Calculated properties

r2SCAN run on rhombohedral Mn₄Co₈Ga₃Al (space group #166) finished: n(Ga 4p) per atom summed over filled states = 2.8, E_F-referenced center of mass of the occupied Ga 4p partial DOS = -3.80 eV, n(Al 3p) per atom summed over filled states = 2.6, E_F-referenced center of mass of the occupied Al 3p partial DOS = -3.67 eV
r2SCAN run on triclinic Ag₂B₄O₇ (space group #2) finished: n(Ag 4d) per atom summed over filled states = 9.9, Ag 4d-band center vs. VBM (occupied states) = -1.48 eV, n(B 2p) per atom summed over filled states = 1.1, B 2p-band center vs. VBM (occupied states) = -6.12 eV, n(O 2p) per atom summed over filled states = 4.9, O 2p-band center vs. VBM (occupied states) = -4.11 eV
r2SCAN run on triclinic CaAu₈Sb₃ (space group #1) finished: n(Au 5d) per atom summed over filled states = 9.7, E_F-referenced center of mass of the occupied Au 5d partial DOS = -4.61 eV, n(Sb 5s) per atom summed over filled states = 1.9, E_F-referenced center of mass of the occupied Sb 5s partial DOS = -9.20 eV, n(Sb 5p) per atom summed over filled states = 3.4, E_F-referenced center of mass of the occupied Sb 5p partial DOS = -3.65 eV
r2SCAN run on tetragonal Ir₂InSi₂ (space group #139) finished: n(Ir 5d) per atom summed over filled states = 8.1, E_F-referenced center of mass of the occupied Ir 5d partial DOS = -3.94 eV, n(In 5s) per atom summed over filled states = 1.2, E_F-referenced center of mass of the occupied In 5s partial DOS = -6.14 eV, n(In 5p) per atom summed over filled states = 2.1, E_F-referenced center of mass of the occupied In 5p partial DOS = -3.82 eV
r2SCAN run on hexagonal LaPt₃In₃ (space group #176) finished: n(La 5d) per atom summed over filled states = 1.9, E_F-referenced center of mass of the occupied La 5d partial DOS = -3.50 eV, n(La 4f) per atom summed over filled states = 0.2, E_F-referenced center of mass of the occupied La 4f partial DOS = -2.48 eV, n(Pt 5d) per atom summed over filled states = 9.0, E_F-referenced center of mass of the occupied Pt 5d partial DOS = -3.44 eV
r2SCAN run on Mg2PdSi2 (space group P4/mbm) finished: n(Pd 4d) per atom summed over filled states = 9.3, E_F-referenced center of mass of the occupied Pd 4d partial DOS = -4.42 eV, n(Si 3p) per atom summed over filled states = 3.6, E_F-referenced center of mass of the occupied Si 3p partial DOS = -3.88 eV
r2SCAN run on ZrPtCuSi2 (space group I-4m2) finished: n(Zr 4d) per atom summed over filled states = 3.2, E_F-referenced center of mass of the occupied Zr 4d partial DOS = -2.63 eV, n(Pt 5d) per atom summed over filled states = 9.0, E_F-referenced center of mass of the occupied Pt 5d partial DOS = -4.85 eV, n(Cu 3d) per atom summed over filled states = 9.7, E_F-referenced center of mass of the occupied Cu 3d partial DOS = -3.82 eV
r2SCAN run on rhombohedral Ti₄CrCo₁₀Ge₅ (space group #166) finished: n(Ti 3d) per atom summed over filled states = 3.0, E_F-referenced center of mass of the occupied Ti 3d partial DOS = -2.70 eV, n(Cr 3d) per atom summed over filled states = 5.1, E_F-referenced center of mass of the occupied Cr 3d partial DOS = -1.93 eV, n(Co 3d) per atom summed over filled states = 7.9, E_F-referenced center of mass of the occupied Co 3d partial DOS = -2.29 eV